compound, functional, minimum adsorbate–surface C–Ru distance [Å], longest carbon-carbon bond length in the adsorbate [Å]
cyclo[C(CHC)CHCHCHCH] adsorbed on Ru(0001), rev-vdW-DF2, 2.01, 1.48